DFT results

r2SCAN+rVV10 predicts that the reaction N-H* + MgCp2 → N-Mg(C5H5)* + CpH (first ligand exchange) on Si(100)-2×1 slab with one NH2 on every dimer atom on one side of the row and one H on every dimer atom on the other (1.18 nm² supercell) (remark: its k-points omit Γ, so the gap may be too wide) has a lowest unoccupied level of the slab (after the step, with any gaseous product gone, relative to vacuum) of -3.37 eV.